Computed values

At the DFT (r2SCAN) level, Ti3Co2Pd2As4 [Pm] shows a net magnetization of 0.1 μB/atom.